Ti-Ni compound Ti3Ni (Cmcm), (001) face, slab thickness = 4.1 Å by HSE12s → calculated band gap 0.0 eV
La-Ni-Bi compound LaNiBi (F-43m), (110) face, slab thickness = 9.4 Å by HSE06 → calculated band gap 0.7 eV
Ru-Rh-Al compound RuRh4Al5 (P4/mmm), (110) face, slab thickness = 4.2 Å by r²SCAN+SOC → calculated band gap 0.0 eV
Ca4PBr5(010) surface (C2/m), slab thickness = 8.3 Å by LDA → calculated band gap 1.7 eV